[DFT-r2SCAN] O-vacancy–2F complex near the interface of an orthorhombic Hf0.5Zr0.5O2(100) layer on amorphous SiO2, z = 5.7 Å into amorphous SiO2, with z = 0 at interface 1 (remark: one site in one model; not checked against measurements): binding energy (positive if bound) relative to 2 separate atoms of interstitial F 5.9 Å into the amorphous SiO2 (Fermi level at the CBM of orthorhombic Hf0.5Zr0.5O2) = 2.55 eV